First-principles data

Task: estimate the DFT-PBEsol result for cubic V-Ir-Ga compound V6IrGa (#200).
Answer: density of electronic states g(E) within roughly 0.4 eV on either side of the Fermi level 0.979 states/eV per atom

Task: estimate the r2SCAN+D3(BJ)-ATM result for monoclinic La-Ag-Zn compound La3Ag5Zn6 (#12).
Answer: density of electronic states g(E) within roughly 0.4 eV on either side of the Fermi level 0.551 states/eV per atom